- SrEuCu2As2 (space group P-3m1), on the lattice of SrCaCu2As2: HSE06 highest spin magnetic moment among all atomic sites 6.960 μ_B
- ordered Cd0.875Zn0.125Se (space group No. 156): Stillinger-Weber (force field) second-order elastic constant C44 27.01 GPa, νH 0.266, longitudinal acoustic velocity (polycrystalline average) 4.101 km/s, transverse elastic wave velocity in the polycrystal 2.317 km/s, Debye characteristic temperature from elastic data 255.8 K